DFT results

formula  space group  system  method  remark  result
Al2 As7 Ga1 In4  R3m  neutral arsenic-on-indium antisite defect (site 2 of 4), 42-atom host supercell  PBEsol  -  total magnetization of the cell 0.079 μB; maximum local spin moment 0.012 μB
Br3 Cs4 H1  Cmmm  substitutional tellurium on the bromine site (site 1 of 2), 8.33% Te substitution  r2SCAN  -  total magnetization of the cell 1 μB; maximum local spin moment 0.791 μB
Cd1 Ga1 In1 O4  Cm  neutral cadmium-site vacancy, 28-atom host supercell  PBEsol+SOC  -  total magnetization of the cell 1.993 μB; maximum local spin moment 0.278 μB; maximum absolute site-resolved orbital moment m_orb 0.013 μB
zircon-type HfSiO4  -  substitutional indium on the silicon site, 1 of 8 replaced  PBEsol  doubtful: the moment doesn't fit the electron count, so bands are partly filled on this k-mesh  total magnetization of the cell 0.858 μB; maximum local spin moment 0.081 μB
CaV2O5  Pmmn  Fe substituting for Ca, 1 in 4  TASK  not the ground state  total magnetization of the cell 12 μB; maximum local spin moment 3.741 μB
N6 Zn1  C2  substitutional carbon on the nitrogen site (site 6 of 8), 8.33% C substitution  PBEsol+D3  -  total magnetization of the cell 1 μB; maximum local spin moment 0.241 μB
Ca1 Cu2 O4  Pmna  substitutional zinc on the copper site, 1 of 8 replaced  r²SCAN+D4  -  total magnetization of the cell 1 μB; maximum local spin moment 0.228 μB
S3 Se1 Sn1 Sr2  Ama2  neutral hydrogen interstitial, 28-atom host supercell  PBEsol  -  total magnetization of the cell 1 μB; maximum local spin moment 0.169 μB
In2Al5P3Sb4  Cm  neutral Al-on-P antisite (next to 1 Al and 3 In), 42-atom cell  LDA  doubtful  total magnetization of the cell 0.213 μB; maximum local spin moment 0.011 μB
chalcopyrite AgAlSe2  -  substitutional tantalum on the silver site, 1 of 10 replaced  r2SCAN  -  total magnetization of the cell 3.926 μB; maximum local spin moment 1.950 μB
Cr1 Na1 Se2  P-3m1  neutral selenium-site vacancy, 36-atom host supercell  LDA  -  total magnetization of the cell 29 μB; maximum local spin moment 3.332 μB
rock-salt PbTe  Fm-3m  substitutional rhenium on the lead site, 12.5% Re substitution  r²SCAN+SOC  doubtful: the moment doesn't fit the electron count, so bands are partly filled on this k-mesh  total magnetization of the cell 0.801 μB; maximum local spin moment 0.666 μB; maximum absolute site-resolved orbital moment m_orb 0.092 μB